Computed values

We ran DFT (r2SCAN) on a phosphorus–magnesium defect pair (P_C–Mg_Si) in 4H-SiC (4H polytype, charge 0, Cs but nearly C3v symmetry, local vibrational mode: the 3rd highest of 4, mostly of atoms other than the defect's Mg, in a phonon gap) and found that its mode KE fraction on one C (2.52 Å from defect Mg) is 0.67, its fractional contribution to the mode kinetic energy from a Si atom in the neighbourhood of the defect is 0.06 and its mode KE fraction on one C (2.02 Å from defect Mg) is 0.03.
We ran DFT (r2SCAN) on a silicon–copper defect pair (Si_Zn–Cu_Zn) in wurtzite ZnO (P6₃mc, #186) (charge +1, C1 symmetry, local vibrational mode: the highest of 6, mainly a stretch of O-Si) and found that its mode kinetic energy fraction on O at 1.63 Å from the defect's Si is 0.55, its fractional contribution of the defect's silicon atom to the kinetic energy of the mode is 0.42 and its angle of the mode eigenvector to the crystallographic c axis at the defect's silicon atom is 69 °.